First-principles data

formula & space group & system & functional & remark & result \\
\hline
Ru(dmpd) adsorbed on Ru(10-11) & - & dmpd: 2,4-dimethylpentadienyl & rev-vdW-DF2 & - & adsorbate net charge from Bader charge analysis -0.39 e; work function change upon adsorption at one adsorbate per 0.93 nm² -1.13 eV; highest unscaled harmonic adsorbate frequency ω$_{max}$ 3038 1/cm \\
low-density amorphous form of SiO$_2$ & - & reaction Si-O + H2O → Si-OH + H-O of one molecule with one Si-O bond, local geometry of one site selected for a low transition state: Si–O 1.63 Å, Si–O–Si 125°, 4 O nearest neighbours at the attacked Si, 2 Si at the leaving O & r2SCAN on r2SCAN+rVV10 geometries & not checked against measurements; the glass is a bond-switching model & pre-reactive complex energy relative to the separated reactants (free molecule and empty glass) -0.39 eV \\
the first transition state in the aqueous cleavage of the Y-O bond of YCl2(H2O)-OY(OH)2(H2O) (a cluster model of Y2O3) by HF & - & 3 further explicit waters, etchant at 1 mol/L, a path on which the metal first binds the new group; at this point: Y-F forms & ωB97M-V/SMD//B3LYP-D4 & - & Y-O Wiberg bond order (bond to the leaving group) 0.47; q$_{IAO}$(central Y) 1.25 e; intrinsic atomic orbital (IAO) charge of the departing oxygen -0.82 e; Wiberg index of the developing Y···F bond 0.10 \\
the reaction Al(CH3)(Cp)* → Al(Cp)* + CH3* on Al-terminated γ-TiAl(110) & - & - & harmonic transition-state theory on r2SCAN+rVV10//rev-vdW-DF2 & the same calculation in rev-vdW-DF2 missed its lab check on barriers; the slab's lower magnetic state isn't used & log10(k$_f$/s⁻¹) at 200 °C 11.7; log10(k$_f$/s⁻¹) at 300 °C 11.8; log10(k$_f$/s⁻¹) at 400 °C 11.9; 300 °C reverse rate constant per site at unit coverages, log10(k/s⁻¹) 10.8 \\
Al$_3$Sc & Pm$\bar{3}$m, No. 221 & Hf substituting for Al at the (111) antiphase boundary, R = 1/2[1$\bar{1}$0] & RPBE on r2SCAN geometries & not checked against measurements & segregation energy at the site closest to the fault plane (negative = bound) -0.322 eV; E$_{seg}$ at the most stable site near the fault, negative for binding -1.437 eV \\
non-crystalline InGaZnO$_4$ & - & O atom (neighbours Ga at 1.91 Å (which has 4 O), Zn at 2.10 Å (4 O), In at 2.17 Å (4 O), Zn at 2.19 Å (4 O); 2.59 Å from the defect) at interstitial H (charge 0; as H on metal; nearest metals Zn at 1.8 Å, Zn at 2.7 Å, Ga at 3.0 Å, Ga at 3.3 Å and Ga at 3.3 Å) & r2SCAN & a learned potential made the glass; this form is never the stable one in HSE06 & s-orbital spin population in the atom's PAW sphere 0.004 electrons; spin-up minus spin-down p occupancy of the atom's PAW sphere 0.057 electrons \\
pristine rhodium (111) substrate & - & C atom (bonded to H, O and 2 C) of intact adsorbed AlMe2(OiPr), θ = 1.01 nm⁻² & RPBE ΔSCF on r2SCAN+rVV10 geometries & its lab check passed, but had no case like this; partly dissociated, with a bond stretched by over 18%; at best metastable, as a reacted form is lower & E$_B$(C 1s) (E$_F$ = 0, calibrated to one experimental line) 285.89 eV \\
fluorine-passivated α-Al$_2$O$_3$(0001) with 15.3 fluorine atoms per nm² & - & reaction Al* + 3 F* + CH3CN(g) → Al vacancy + AlF3(CH3CN)(g) at a top Al atom (originally bonded to 3 O and 3 F), lateral cell area of 1.37 nm² & RPBE//r2SCAN+rVV10 & not checked against measurements & ΔE$_{rxn}$ per atom removed (overall reaction) 1.31 eV \\
Ir & Fm$\bar{3}$m, No. 225 & P at a vacancy trap site, P coordinated by 12 Ir, vacancy formation energy included, P referenced to gas-phase P2 & PBEsol on rescaled r2SCAN geometries & not checked against measurements & E$_{sol}$ (no ZPE) -0.10 eV; E$_{sol}$ incl. r2SCAN ZPE -0.10 eV \\
CH$_2$NH* dissociation into CH$_2$* and NH* on Mo(321) & - & - & rev-vdW-DF2 & this method missed its lab check & reaction barrier measured from the adsorbed reactant 0.63 eV; transition-state energy referenced to the vapour-phase reactant -2.05 eV \\
coherently strained W on Ir(111) & - & 2 atomic layers & r2SCAN+rVV10 & - & work function 5.53 eV; shortest distance between the first layer and substrate Ir atoms 2.68 Å; first-layer Bader charge per atom 0.44 e; absolute value of the Hirshfeld-projected spin moment per atom, top layer 0.00 Bohr magnetons; ε$_d$ − E$_F$ (top layer) 0.21 eV \\
GaEt3 adsorbed on hydroxylated monoclinic HfO2(-111), with 2.3 terminal OH, 2.3 bridging OH and 2.3 H2O per nm² & - & undissociated, 0.76 molecules/nm² & r2SCAN+rVV10 & a bond of the surface opens & slab deformation energy 0.59 eV; adsorbate deformation energy 0.36 eV; adsorbate-slab interaction energy, excluding deformation energies -2.24 eV; nonlocal correlation contribution to the adsorption energy (dispersion) -0.57 eV \\
a-In–Ga–Zn–O with cation ratio In:Ga:Zn = 4:2:3 & - & O atom (bonded to 3 In and 1 Ga; 2.66 Å from the defect) at an O vacancy holding one H (charge -1; as H on metal; the missing O was bonded to 3 In and 1 Zn; nearest metals In at 2.2 Å, In at 2.2 Å, Zn at 2.3 Å, In at 2.3 Å and Ga at 3.2 Å) & r2SCAN & such values missed their lab check; a learned potential made the glass; it may ionize in a larger cell; metals trap two of the electrons, and in HSE06 such forms are almost never as stable as charge +1 & ¹⁷O QCC (C_Q) 1.63 MHz; electric-field-gradient (EFG) asymmetry η 0.81 \\
diamond cubic Si & - & H interstitial next to Au on a lattice site, overall spin moment 2 μB when the defect charge is 0, 1 μB when it is -1 & HISS & the spin is unsure; one vibration describes it poorly; such barriers missed their lab check, and real ones can be far lower & Marcus barrier for electron capture in charge state 0 0.17 eV \\
a-In–Ga–Zn–O with cation ratio In:Ga:Zn = 2:3:1 & - & O atom (neighbours In at 2.12 Å (which has 5 O), In at 2.22 Å (5 O), In at 2.24 Å (6 O), In at 2.36 Å (4 O); 3.19 Å from the defect) at an O vacancy (charge +1; the missing O was bonded to 1 In and 2 Ga; nearest metals Ga at 1.8 Å, In at 1.9 Å, Ga at 2.8 Å, Ga at 3.2 Å and Ga at 3.6 Å) & LAK on r2SCAN geometries & not checked against measurements; a learned potential made the glass; this form is never the stable one in HSE06 & ¹⁷O isotropic hfcc -45.8 MHz; smallest-magnitude ¹⁷O A-tensor principal component -34.7 MHz; principal value of A(¹⁷O) with the second-largest magnitude -34.9 MHz; largest-magnitude principal value of the ¹⁷O hyperfine tensor -67.8 MHz \\
the reaction cyclo[CH2CH2CHCHCH]* → CpH* + H* on Si-terminated NbSi2(10-12) & - & - & harmonic transition-state theory on r2SCAN+rVV10//rev-vdW-DF2 & the same calculation in rev-vdW-DF2 missed its lab check on barriers; the surface itself rearranges; the barrier may be far too high, as the path may not begin at the reactant's lowest pose & log10(k$_f$/s⁻¹) at 200 °C 0.0; log10(k$_f$/s⁻¹) at 300 °C 2.4; log10(k$_f$/s⁻¹) at 400 °C 4.0; 300 °C reverse rate constant per site at unit coverages, log10(k/s⁻¹) 1.9 \\